First-principles data

According to r²SCAN+rVV10, hole self-trapping in KCdSb (P4/nmm, #129) (remark: no self-trapped carrier was found) has a polaron stabilization energy of 0.00 eV.